First-principles data

formula	space group	system	method	remark	result
monoclinic CuFeZr3	C2/m, no. 12	-	HSE06	doubtful: it includes the strain energy of another functional's geometry	ΔE_f 0.18 eV per atom
trigonal Ga2Pt2SrBa	P-3m1, no. 164	(11-20) slab, 10.9 Å film	optB88-vdW	doubtful: it includes the strain energy of another functional's geometry	surface energy γ 0.90 J m-2